Crystal & Space group & Functional & Bulk modulus [GPa] \\
\hline
Ni$_{3}$Fe$_{2}$Mn & P4/mmm, no. 123 & PET-OMat-S (machine-learned potential) & 153 \\